{"formula": "4H-CSi", "case": "substitutional lanthanum on the silicon site, 4H, Si(k) site, neutral charge state, 1 unpaired electron, directionally averaged", "xc": "PBEsol (partly with r2SCAN force constants) + T-matrix and Boltzmann transport", "remark": "the same calculation in r2SCAN missed its lab check; leaves out scattering by the defect's spin or reorientation; from a small supercell, whose images affect the defect strongly; the force constants are rough; sensitive to a small gap between the defect's levels", "300 K lattice thermal conductivity at a defect density of 1E17 cm-3 [W/mK]": 419, "phononic thermal conductivity at 300 K with 1 × 10¹⁸ defects per cubic centimeter [W/mK]": 388, "phonon contribution to the thermal conductivity at 300 K with 1 × 10¹⁹ defects per cm³ [W/mK]": 280, "κ_L at 300 K with 1 × 10²⁰ defects/cm³ [W/mK]": 113}
{"formula": "alpha-Al2O3", "case": "interstitial iron, defect charge +3, spin moment 1 μ_B, 1×10²⁰ defects per cm³, phonon-electron scattering not included", "xc": "HSE06 (partly with r2SCAN force constants) + T-matrix and Boltzmann transport", "remark": "the same calculation in r2SCAN missed its lab check on dopants that give free carriers; the defect's scattering is probably a little low; leaves out scattering by the defect's spin or reorientation", "lattice thermal conductivity perpendicular to the c axis at 300 K [W/mK]": 26.6, "κ_L ∥ c at 300 K [W/mK]": 27.7}
{"formula": "bixbyite In2O3", "case": "substitutional selenium on the oxygen site, 1E20 defects/cm3 of charge +4, Se shifted off its lattice site (interstitial-like, adjacent vacancy), phonon scattering by carriers not included", "xc": "HSE06 (partly with r2SCAN force constants) + T-matrix and Boltzmann transport", "remark": "the same calculation in r2SCAN missed its lab check on dopants that give free carriers; the defect's scattering is probably a little low", "k_L (T = 300 K, boundary scattering length 20 nm) [W/mK]": 2.61, "k_L (T = 300 K, boundary scattering length 100 nm) [W/mK]": 3.40, "k_L (T = 300 K, boundary scattering length 1000 nm) [W/mK]": 4.83}
{"formula": "rhombohedral GaInO4Zn", "sg": "#160", "case": "substitutional manganese on the indium site, ordered approximant, 1e20 defects/cc, each with charge +1 and 3 unpaired e⁻, excl. free-carrier scattering, directional avg.", "xc": "r2SCAN + T-matrix and Boltzmann transport", "remark": "this method missed its lab check on dopants that give free carriers; leaves out scattering by the defect's spin or reorientation; the change in the bonds probably reaches beyond the atoms calculated; the real, disordered material conducts heat much less well", "lattice thermal conductivity at 300 K with defect scattering from the mass difference only [W/mK]": 23.0}
{"formula": "wurtzite AlN", "sg": "#186", "case": "substitutional gold on the aluminum site, defect conc. 1E20/cm³, zero charge, 2 unpaired e⁻, directional avg.", "xc": "r2SCAN + T-matrix and Boltzmann transport", "remark": "this method missed its lab check; leaves out scattering by the defect's spin or reorientation; rough, as its electronic state depends on the k-points", "k_L (T = 300 K, boundary scattering length 20 nm) [W/mK]": 27.5, "k_L (T = 300 K, boundary scattering length 100 nm) [W/mK]": 53.5, "k_L (T = 300 K, boundary scattering length 1000 nm) [W/mK]": 75.0}
{"formula": "diamond cubic Si", "case": "substitutional bromine, defect charge +2, spin moment 1 μ_B, 1×10²⁰ defects per cm³, phonon-electron scattering not included", "xc": "r2SCAN + T-matrix and Boltzmann transport", "remark": "this method missed its lab check on dopants that give free carriers; leaves out scattering by the defect's spin or reorientation; rough, as an atom is too loosely held to be harmonic", "k_L (T = 300 K, boundary scattering length 20 nm) [W/mK]": 12.8, "k_L (T = 300 K, boundary scattering length 100 nm) [W/mK]": 22.5, "k_L (T = 300 K, boundary scattering length 1000 nm) [W/mK]": 30.5}
{"formula": "alpha-Ga2O3", "sg": "#167", "case": "substitutional chromium on the gallium site, 1×10^20 uncharged defects per cm³, each with 3 unpaired electrons", "xc": "HSE06 (partly with r2SCAN force constants) + T-matrix and Boltzmann transport", "remark": "the same calculation in r2SCAN missed its lab check; leaves out scattering by the defect's spin or reorientation", "lattice thermal conductivity perpendicular to the c axis at 300 K [W/mK]": 13.9, "κ_L ∥ c at 300 K [W/mK]": 15.4}
{"formula": "B4 OZn", "case": "substitutional molybdenum on the zinc site, 1 × 10^20 defects per cm^3, each with charge +2 and 2 unpaired electrons, no scattering by free carriers, mean over crystal directions", "xc": "r2SCAN + T-matrix and Boltzmann transport", "remark": "this method missed its lab check on dopants that give free carriers; the defect's scattering is probably a little low; leaves out scattering by the defect's spin or reorientation; rough, as an atom is too loosely held to be harmonic; its structure depends on the supercell's size", "k_L (T = 300 K, boundary scattering length 20 nm) [W/mK]": 8.81, "k_L (T = 300 K, boundary scattering length 100 nm) [W/mK]": 15.2, "k_L (T = 300 K, boundary scattering length 1000 nm) [W/mK]": 21.8}
{"formula": "zinc-blende ZnSe", "sg": "F-43m", "case": "interstitial Fe, charge +1, 3 unpaired electrons, no free-carrier scattering, 1e20 defects/cm³", "xc": "r2SCAN + T-matrix and Boltzmann transport", "remark": "this method missed its lab check on dopants that give free carriers; the defect's scattering is probably a little low; leaves out scattering by the defect's spin or reorientation", "κ_L (300 K, massless defect, IFC perturbation only) [W/mK]": 13.9}
{"formula": "monoclinic HfO2", "sg": "#14", "case": "interstitial magnesium, q = +2, without phonon-carrier scattering, orientational average", "xc": "r2SCAN + T-matrix and Boltzmann transport", "remark": "this method missed its lab check on dopants that give free carriers; the defect's scattering is probably a little low; the host's anharmonic force constants fit less well than usual", "300 K lattice thermal conductivity at a defect density of 1E17 cm-3 [W/mK]": 13.0, "phononic thermal conductivity at 300 K with 1 × 10¹⁸ defects per cubic centimeter [W/mK]": 13.0, "phonon contribution to the thermal conductivity at 300 K with 1 × 10¹⁹ defects per cm³ [W/mK]": 12.7, "κ_L at 300 K with 1 × 10²⁰ defects/cm³ [W/mK]": 10.7, "lattice thermal conductivity κ_L (300 K, 1e21 defects/cm³) [W/mK]": 5.94}
{"formula": "wurtzite BeO", "case": "substitutional antimony on the beryllium site, defects of charge +3 at 1×10²⁰ cm⁻³, no scattering by free electrons or holes, mean over crystal directions", "xc": "r2SCAN + T-matrix and Boltzmann transport", "remark": "this method missed its lab check on dopants that give free carriers; the defect's scattering is probably a little low; its structure depends on the supercell's size", "k_L (T = 300 K, boundary scattering length 20 nm) [W/mK]": 36.4, "k_L (T = 300 K, boundary scattering length 100 nm) [W/mK]": 65.2, "k_L (T = 300 K, boundary scattering length 1000 nm) [W/mK]": 87.5}
{"formula": "zinc-blende AlP", "sg": "F-43m", "case": "interstitial Zn, charge +2, no free-carrier scattering, 1e20 defects/cm³", "xc": "HSE06 (partly with r2SCAN force constants) + T-matrix and Boltzmann transport", "remark": "the same calculation in r2SCAN missed its lab check on dopants that give free carriers; the defect's scattering is probably a little low", "κ_L (300 K, massless defect, IFC perturbation only) [W/mK]": 70.8}
{"formula": "cubic TeZn", "sg": "#216", "case": "substitutional phosphorus on the zinc site, q = +1, without phonon-carrier scattering", "xc": "HSE06 (partly with r2SCAN force constants) + T-matrix and Boltzmann transport", "remark": "the same calculation in r2SCAN missed its lab check on dopants that give free carriers; the defect's scattering is probably a little low; from a small supercell, whose images affect the defect strongly", "300 K lattice thermal conductivity at a defect density of 1E17 cm-3 [W/mK]": 17.6, "phononic thermal conductivity at 300 K with 1 × 10¹⁸ defects per cubic centimeter [W/mK]": 15.7, "phonon contribution to the thermal conductivity at 300 K with 1 × 10¹⁹ defects per cm³ [W/mK]": 11.4, "κ_L at 300 K with 1 × 10²⁰ defects/cm³ [W/mK]": 6.20, "lattice thermal conductivity κ_L (300 K, 1e21 defects/cm³) [W/mK]": 2.17}
{"formula": "wurtzite GaN", "sg": "#186", "case": "substitutional lanthanum on the gallium site, charge state +1, 1 unpaired electron, free-carrier scattering neglected, directionally averaged", "xc": "r2SCAN + T-matrix and Boltzmann transport", "remark": "this method missed its lab check on dopants that give free carriers; the defect's scattering is probably a little low; leaves out scattering by the defect's spin or reorientation; rough, as it's largely extrapolated to long waves; rough, as its electronic state depends on the k-points; sensitive to a small gap between the defect's levels", "lattice thermal conductivity κ_L (300 K, 1e21 defects/cm³) [W/mK]": 17.8}
{"formula": "zinc-blende GeSi", "sg": "F-43m", "case": "Au on Ge's site, ordered model, charge +1, no free-carrier scattering, 1e20 defects/cm³", "xc": "HSE06 (partly with r2SCAN force constants) + T-matrix and Boltzmann transport", "remark": "the same calculation in r2SCAN missed its lab check on dopants that give free carriers; rough, as its electronic state depends on the k-points; the real, disordered material conducts heat much less well; rough, as an atom is too loosely held to be harmonic; the force constants are rough", "k_L (T = 300 K, boundary scattering length 20 nm) [W/mK]": 6.69, "k_L (T = 300 K, boundary scattering length 100 nm) [W/mK]": 11.4, "k_L (T = 300 K, boundary scattering length 1000 nm) [W/mK]": 14.6}